| compound | case | method | remark | unrelaxed binding energy of SiF (cost of removal as a neutral unit, all atoms fixed) [eV] |
|---|---|---|---|---|
| initially bare Si(100), with buckled dimers (p(2×2)), then modified (added HF: 3.4 per nm²) | recoil ejection of SiF from the surface, kick along the outward normal to the group SiF as a whole, which has 3 Si-Si bonds to the surface and whose Si lies 1.51 Å below the highest atom, 1.18 nm² cell at 0 K | r²SCAN+rVV10 on r²SCAN geometries | the same calculation in r2SCAN missed its lab check on differences between elements' cohesive energies | 6.57 |